amorphous SiO2 with 4.1 OH per nm², reaction O-H* + Hf(OtBu)4 → O-Hf(OtBu)3* + tBuOH (Hf(OtBu)4 = tetrakis(tert-butoxo)hafnium) at a full inhibitor layer of bis(dimethylamino)dimethylsilane (bound by SiMe2(NMe2)2 + H* → SiC4H12N* + C2H7N; 2.1 per nm²), 1.45 nm² cell, gas at 10 Pa | transition-state theory on rev-vdW-DF2//r2SCAN+rVV10 (remark: not checked against measurements; crowded by its periodic images; one patch of a glass that a learned potential made; the slab has a lower form; with estimated vibrations) | Arrhenius parameter Ea for the rate constant from the adsorbed state at 250 °C: 1.82 eV | common logarithm of the forward reaction rate coefficient (per second, from the adsorbed state) at 250 °C: -6.7